Task: estimate the HSE06 + SOC result for SrAg₂SnSe₄ (#23).
Answer: undoped carriers of each sign (300 K) 2.5e+13 per cm³, undoped carriers of each sign (600 K) 3.1e+16 per cm³ and undoped carriers of each sign (900 K) 4.7e+17 per cm³

Task: estimate the r2SCAN + SOC result for ordered Mg₀.₂₅Zn₀.₇₅Te (#121).
Answer: undoped carriers of each sign (900 K) 3.7e+14 per cm³

Task: estimate the HSE06 + SOC result for Ag₆TeO₆ (#148).
Answer: undoped carriers of each sign (900 K) 1.3e+17 per cm³

Q: What does HSE06 + SOC give for half-Heusler TaFeSb?
A: The undoped carriers of each sign (900 K) is 1.6e+16 per cm³.

Q: What does HSE06 + SOC give for chalcopyrite BeSnAs2 (I-42d)?
A: The undoped carriers of each sign (600 K) is 2.3e+14 per cm³ and the undoped carriers of each sign (900 K) is 2.8e+16 per cm³.

Q: What does HSE06 + SOC give for ordered BeSiAs₀.₅P₁.₅ (#5)?
A: The undoped carriers of each sign (900 K) is 2.4e+15 per cm³.

Task: estimate the HSE06 + SOC result for In₃AsTe₃ (#8).
Answer: undoped carriers of each sign (300 K) 1.8e+15 per cm³, undoped carriers of each sign (600 K) 2.6e+17 per cm³ and undoped carriers of each sign (900 K) 1.8e+18 per cm³

Q: What does HSE06 give for KPrTe₂ (#166)?
A: The undoped carriers of each sign (900 K) is 1.1e+15 per cm³.